Calculated properties

At the HSE06 level, a regular C-C bond with added N near the interface of SiO2 on the polar faces of 4H-SiC (model 4) (1.1 Å into the 4H-SiC from interface 1, the Si face, (0001), of 4H-SiC against SiO2) (remark: one site in one model; the defect moves or rebonds away from this site; the passivant doesn't stay bonded at the defect; includes a wider rearrangement of the stack; not checked against measurements) shows a binding energy (positive if bound) relative to a free N atom (charge +1 before and after) of 5.99 eV and a binding energy (positive if bound) relative to a free N atom (Fermi level at the VBM of 4H-SiC) of 4.91 eV.
According to HISS, an O vacancy with added N near the interface of amorphous HfO2 on amorphous In2O3 (0.0 Å into the amorphous HfO2 from interface 1) (remark: one site in one model; a lower state of another sort isn't counted; a lower structure may be missing; the defect moves or rebonds away from this site; includes a wider rearrangement of the stack; its depth differs with its charge; not checked against measurements) has a binding energy (positive if bound) relative to a free N atom (Fermi level at the VBM of amorphous In2O3) of 8.31 eV.
According to r2SCAN+rVV10, an O vacancy with added N near the interface of amorphous HfO2 on monolayer WS2 (1.1 Å from interface 1 on the amorphous HfO2 side) (remark: one site in one model; not checked against measurements) has a binding energy (positive if bound) relative to a free N atom (charge +1 before and after) of 4.92 eV.